Computed values

| compound | case | method | remark | lower bound on log10 of the ratio of uptake rates, W(110) to Si₃N₄, at 150 °C | lower bound on log10 of the ratio of uptake rates, W(110) to Si₃N₄, at 250 °C | lower bound on log10 of the ratio of uptake rates, W(110) to Si₃N₄, at 350 °C | upper estimate of log10 of the uptake rate on W(110) relative to Si₃N₄ at 150 °C | upper estimate of log10 of the uptake rate on W(110) relative to Si₃N₄ at 250 °C | upper estimate of log10 of the uptake rate on W(110) relative to Si₃N₄ at 350 °C |
|---|---|---|---|---|---|---|---|---|---|
| bare W(110) versus amorphous Si₃N₄ with 4.3 NH₂ and 4.3 NH per nm² | initial uptake of HfCl4 after the inhibitor 1-hexyne (100 Pa; a layer with a one-molecule gap in each cell wherever it stays), gas-phase precursor at a pressure of 10 Pa | transition-state theory on optB88-vdW//r²SCAN+rVV10 (no better than guessing on published processes) | r2SCAN+rVV10 missed its lab check on sticking probabilities; first steps on ideal surfaces, not a film's selectivity; one patch of a glass that a learned potential made; the limits are for a further step that takes 1 s or no time; the slab has a lower form; this approach missed its lab check on selectivity; uptake on Si3N4 may be too high; uptake on W(110) is rough | -18.6 | -18.5 | -18.3 | -16.1 | -13.9 | -12.3 |